Calculations on Mo2SnB (space group R3m) with PET-OMat-S (machine-learned potential) yield an arithmetic mean of the Voigt and Reuss shear moduli of 77.15 GPa, an E$_{Hill}$ of 199.5 GPa, a C$_{11}$ of 252.5 GPa, a C$_{12}$ of 109.7 GPa, a C$_{13}$ of 115.9 GPa and a C$_{33}$ of 256.6 GPa. With DFT (PBEsol), we obtain for Pd$_4$AuNiSn$_4$ (space group No. 6) an arithmetic mean of the Voigt and Reuss shear moduli of 34.00 GPa, an E$_{Hill}$ of 93.83 GPa, a ν$_H$ of 0.380, an aggregate compressional wave velocity V$_P$ of 4.090 km s⁻¹, a polycrystalline transverse sound velocity of 1.801 km s⁻¹ and a Debye temperature from elastic constants of 229.6 K.